DFT results

Compound & Symmetry & System & Method & Electron affinity (EA) [eV] \\
\hline
Ti3Te4(110) surface & C2/m & 7.1 Å film & r²SCAN+SOC & 4.6 \\
In2SnO5(001) surface & Cmcm & 15.7 Å film & HSE06 hybrid DFT & 4.5 \\
SrMgZn2Si2(11-20) surface & P-3m1 & 4.2 Å film & r2SCAN meta-GGA & 3.7 \\
InGaS2Se(010) surface & Cm & 3.8 Å film & r²SCAN+SOC & 3.7 \\